GaN (wurtzite), Lu content 33.3% of cation sites ((0001) film at -1% biaxial strain, one quasi-random Ga32Lu16N48 cell, lowest unconstrained path found for polarization reversal in 48 formula units) was studied in DFT-r2SCAN (remark: not checked against measurements), where its switching barrier equals 74.3 meV per formula unit.
Within optB88-vdW on rev-vdW-DF2 geometries, an ordered monolayer of the phosphonic acid C11H23O3P (R-PO(OH)2 → RPO3H* + ½ H2, R = undec-10-enyl) on clean RuAl(110) (3.99 molecules per nm², 1 per cell) (remark: this kind of calculation missed its lab check; r2SCAN+rVV10's magnetism here may be an artefact; such changes were mostly too negative; noisy by about 0.05 eV) is found to have a change in work function on coating of -0.79 eV.